formula, space group, functional, remark, result
Lu3Ca3As2PS3, Cm, PET-MAD-S 1.6 (machine-learned potential), without LO-TO splitting, highest Γ-point phonon frequency 285 cm^-1
Zn2Nb3, I4/mmm, PET-MAD-S 1.6 (machine-learned potential), -, compression modulus 122 GPa